Calculated properties

tetragonal FePd$_{2}$Au (111) surface (I4/mmm) by r2SCAN -> surface energy 1.6 J/m²